First-principles data

At the DFT-LDA level, a neutral Se monovacancy (site 1 of 3) in In$_{4}$Se$_{3}$S [Pm] (32-atom supercell, elemental reference states) shows a formation energy of 2.12 eV. According to PET-OMat-S (machine-learned potential), neutral B in an interstitial position in Au$_{4}$In$_{10}$Bi [P$\bar{1}$] (30-atom supercell, elemental reference states) has a formation energy of 2.44 eV. At the GGA-PBEsol level, a neutral native Sc interstitial in Sc$_{2}$ZrS$_{3}$ [P6$_{3}$/mmc] (36-atom supercell, elemental reference states) shows a formation energy of 3.87 eV. At the r²SCAN+rVV10 level, neutral antisite Pd on the Zn sublattice in ZrPd$_{6}$Zn [P4/mmm] (32-atom supercell, elemental reference states) shows a formation energy of 1.28 eV. According to SevenNet-0 (machine-learned potential), neutral N in an interstitial position in Pd$_{5}$CdP [P4/mmm] (28-atom supercell, elemental reference states) has a formation energy of 1.96 eV. According to HSE, a neutral Si monovacancy (next to 1 Ge and 3 Si) in Si$_{2}$GeSn [Ama2] (32-atom supercell, elemental reference states) (remark: doubtful: it includes the strain energy of another functional's geometry) has a formation energy of -0.01 eV. At the r²SCAN+rVV10 level, a neutral Sb monovacancy (site 2 of 2) in Al$_{3}$PAsSb [C222] (72-atom supercell, elemental reference states) (remark: doubtful: it includes the strain energy of another functional's geometry) shows a formation energy of 2.48 eV. According to GGA-PBEsol, a neutral Cu interstitial in BaPtBiO6 [P312] (27-atom cell, from the pure elements) has a formation energy of -1.75 eV. According to MACE-MPA-0 (machine-learned potential), a neutral H interstitial in MgY2Sn9 [P4/mmm] (24-atom cell, from the pure elements) has a formation energy of 0.54 eV. According to HSE, a neutral Li-on-Se antisite (3-fold site) in Cs2Li2ThSe4 [C2/m] (27-atom cell, from the pure elements) (remark: doubtful: it includes the strain energy of another functional's geometry) has a formation energy of 5.57 eV. At the GGA-PBEsol level, a neutral Sn monovacancy in UPdSn [P6$_{3}$/mmc] (36-atom supercell, elemental reference states) shows a formation energy of 2.47 eV. According to r²SCAN, a neutral Pt monovacancy (site 4 of 4) in TiPt$_{9}$Cu$_{2}$ [P4/mmm] (48-atom supercell, elemental reference states) has a formation energy of 1.60 eV.